Computed values

With r2SCAN, we obtain for La2 Pt4 Sc1 Sn3 in P-4m2 an absolute value of the nuclear quadrupole coupling constant of scandium of 20.0 MHz and a Sc NQR frequency ν_NQR (highest line) of 4.28 MHz.